Task: estimate the r²SCAN result for TaSc16Bi15S48 (R3, rhombohedral).
Answer: formation enthalpy -1.3 eV atom⁻¹

Q: What does r²SCAN give for corundum-type Ta2Mg4O9?
A: The formation enthalpy is -3.1 eV atom⁻¹.

Q: What does GGA-PBEsol give for AlAuZn2S4 (I-42m, tetragonal)?
A: The formation enthalpy is -0.7 eV atom⁻¹.

Task: estimate the r²SCAN+rVV10 result for YTl3S3 (P21/m, monoclinic).
Answer: formation enthalpy -1.2 eV atom⁻¹

Q: What does r²SCAN give for TlSr3N (C2/m, monoclinic)?
A: The formation enthalpy is -0.6 eV atom⁻¹.

Task: estimate the HSEsol result for ordered Mg0.25Cd0.75Te (P-43m, cubic).
Answer: formation enthalpy -0.7 eV atom⁻¹

Task: estimate the HSE result for Cs24Cr7O28Te (P1, triclinic).
Answer: formation enthalpy -1.7 eV atom⁻¹

Q: What does r²SCAN give for In3Zr4C6 (P63/mmc, hexagonal)?
A: The formation enthalpy is -0.1 eV atom⁻¹.

Q: What does r²SCAN give for RuCoSrO5 (P21/c, monoclinic)?
A: The formation enthalpy is -1.7 eV atom⁻¹.

Task: estimate the r²SCAN+rVV10 result for ordered GeTe0.25Se0.75 (R3m, rhombohedral).
Answer: formation enthalpy -0.1 eV atom⁻¹

Task: estimate the r²SCAN result for Rb3SnO3NH2 (P-1, triclinic).
Answer: formation enthalpy -1.2 eV atom⁻¹

Task: estimate the r²SCAN+rVV10 result for InPt3Mg2 (Cmmm, orthorhombic).
Answer: formation enthalpy -0.8 eV atom⁻¹